Computed values

LDA run on BaRh2B2 (I4/mmm, #139) finished: energy of formation = -0.54 eV per atom
RPA@PBEsol run on Mn2RuIn (F-43m, #216) (remark: doubtful: it includes the strain energy of another functional's geometry) finished: energy of formation = -0.02 eV per atom
HSE06 run on Pb3HgSSe3 (Cm, #8) finished: elastic Debye temperature = 152.0 K
MS2 run on Co2Sn3 (P-3m1, #164) finished: density of states within about 0.2 eV of the Fermi level = 0.470 states/eV per atom